{"formula": "TiN(111) + 1 ML O (next-layer N sites) + 1/3 ML H (on O)", "case": "tetrakis(ethylmethylamido)hafnium adsorbed, 1.62 nm² cell", "xc": "r2SCAN+rVV10", "shortest distance from the molecule's N to the surface's H [Å]": 1.81, "elongation of the molecule's most stretched Hf-N bond on adsorption [%]": 3, "net Bader charge of the adsorbed molecule [e]": 0.10}
{"formula": "native-oxide model for ruthenium consisting of a disordered RuO2 layer on Ru(0001) with 3.8 OH per square nanometre", "case": "tetrakis(dimethylamido)hafnium adsorbed on a full inhibitor layer of bis(dimethylamino)dimethylsilane (bound by SiMe2(NMe2)2 + H* → SiC4H12N* + C2H7N; 1.9 per nm²), less one molecule per cell,, 1.57 nm² cell", "xc": "r2SCAN+rVV10", "remark": "one patch of a glass that a learned potential made", "shortest distance from the molecule's N to the surface's H [Å]": 1.55, "shortest distance from the molecule's Hf to the surface's O [Å]": 2.13, "height of the precursor's Hf above the undisturbed layer's top heavy atom [Å]": 0.3, "net Bader charge of the adsorbed molecule [e]": 0.65}